- near-interface V_N, Si3N4 on the polar faces of Al0.25Ga0.75N, 1.2 Å into the amorphous Si3N4 from interface 1, the metal face, (0001), of Al0.25Ga0.75N against Si3N4, at a site bonded to 1 Ga + 2 Si: TASK (remark: one site in one model; shallow levels aren't counted) charge state with minimum formation energy at the Al0.25Ga0.75N VBM 3 e, q (E_F at Al0.25Ga0.75N CBM) -1 e